{"formula": "orthorhombic K2CuPbN6O12", "sg": "#69", "case": "neutral v_K defect, 44-atom cell", "xc": "HSE06", "remark": "doubtful: the run may have ended in a false, metastable or unconverged electronic or spin state", "density of states within about 0.4 eV of the Fermi level [states/eV per atom]": 0.059, "spin polarisation near the Fermi level [%]": -95.70, "largest spin moment on one atom [μB]": 0.709}
{"formula": "monoclinic Ir6CoNi", "sg": "#12", "case": "neutral Co_Ir defect (next to 1 Co, 8 Ir and 3 Ni), 32-atom cell", "xc": "PBEsol", "density of states within about 0.4 eV of the Fermi level [states/eV per atom]": 1.200, "spin polarisation near the Fermi level [%]": -4.08, "net spin moment of the cell [μB]": 6.909, "largest spin moment on one atom [μB]": 1.250}